Calculated properties

| crystal | symmetry | method | remark | energy of mixing from Mo and Ru in the Im-3m structure [meV/atom] |
|---|---|---|---|---|
| Mo3Ru | Fm-3m | DFT-PBE | doubtful: the cell and its end members may not have kept one structure | 13.75 |